Calculated properties

Compound & Symmetry & Theory & Enthalpy of formation [eV atom⁻¹] \\
\hline
ordered W$_{0.75}$Mo$_{0.25}$Se$_{1.5}$Te$_{0.5}$ & Pm & r2SCAN+D3(BJ) & -0.51 \\